Formula; Case; Functional; Force pulling the O back (at 4.94 fs) [eV/Å]; Force pulling the O back (at 10.41 fs) [eV/Å]; Force pulling the O back (at 15.8 fs) [eV/Å]; Force pulling the O back (at 23.86 fs) [eV/Å]; Force pulling the O back (at 33.86 fs) [eV/Å]; Force pulling the O back (at 43.33 fs) [eV/Å]
bare bixbyite Y2O3(111); recoil ejection of O from the surface, kick along the outward normal to the O atom, which has 3 O-Y bonds to the surface and is outermost, 1.94 nm² cell at 0 K, one trajectory after a recoil of 10.19 eV; r²SCAN molecular dynamics; 3.76; 4.95; 4.51; 2.34; 0.93; 0.65